First-principles data

crystal, symmetry, system, method, remark, result
"amorphous mixed oxide of indium, gallium and zinc in the atomic proportions 2:1:3", -, "In atom (bonded to 5 O; to 6 O without the defect; 2.44 Å from the defect) at an O vacancy (charge +2; the missing O was bonded to 3 In and 1 Zn; nearest metals In at 2.3 Å, In at 2.3 Å, In at 2.4 Å, Zn at 2.8 Å and Zn at 3.3 Å)", r²SCAN, "not checked against measurements; a learned potential made the glass; without the cell's charged background, about 0.2 eV higher per unit of positive charge; with the core hole its sign may differ", initial-state In 1s binding-energy shift (relative to its element's mean in the defect-free film) 0.62 eV; initial-state In 1s binding-energy shift (relative to the same atom without the defect) 0.41 eV
the reaction BH2OC(CH3)(CHC(CH3)(O))* → BHOC(CH3)(CHC(CH3)(O))* + H* on Ir(100), -, -, rev-vdW-DF2, this method missed its lab check; no saddle was found on the path, energy of the proposed path's top relative to the gas-phase reactant -2.33 eV
MgZn7Se8, "F-43m, No. 216", "rhodium-on-magnesium substitution (RhMg), an ordered alloy", DD-RSH-CAM, -, zero phonon line (hole capture at charge -1) 2.48 eV; relaxation energy (hole capture at charge -1) 0.31 eV; mean phonon energy (hole capture at charge -1) 20 meV; lower bound on the Huang Rhys factor (hole capture at charge -1) 15.3; classical barrier to nonradiative capture (hole capture at charge -1) 3.79 eV; emission peak if radiative (hole capture at charge -1) 2.17 eV
beta-Si3N4, -, "vanadium-on-silicon substitution, charge -2, spin 3/2, about Cs symmetry, nucleus: Si with 4 N at 1.65 to 1.77 Å, 3.0 Å from the atom with the most spin, mean of 2 alike", DD-PBE0 on HSE06 geometries, the isotropic part lacks core polarization, isotropic ²⁹Si hyperfine coupling a -9.82 MHz; axial ²⁹Si hyperfine coupling b (A∥ = a + 2b) -0.76 MHz